compound	symmetry	case	functional	largest paramagnetic-state d-shell local moment at long times [μB]	highest instantaneous on-site magnetic moment of the d electrons [μB]	ratio of the quasiparticle effective mass to the band mass
hafnium titanium phosphide (HfTiP)	P-62m	-	PBEsol+DMFT	0.192	1.635	1.136
intermetallic VIr3Ga2	P4/mmm	P = 5 GPa	PBEsol+DMFT	0.326	1.870	1.208